| formula | system | theory | remark | hafnium-177 hyperfine interaction tensor eigenvalue closest to zero [MHz] | ¹⁷⁷Hf A-tensor eigenvalue of intermediate magnitude [MHz] | hafnium-177 hyperfine interaction tensor eigenvalue farthest from zero [MHz] |
|---|---|---|---|---|---|---|
| m-HfO2 | Ca_{Hf}–N_{O}, charge +2, spin 1/2, on the O site with 3 Hf at a mean 2.08 Å, about C1 symmetry, nucleus: Hf with 6 O at 2.01 to 2.24 Å, 3.14 Å from the atom with the most spin | HSE | the isotropic part lacks core polarization | 18.5 | 18.9 | 26.2 |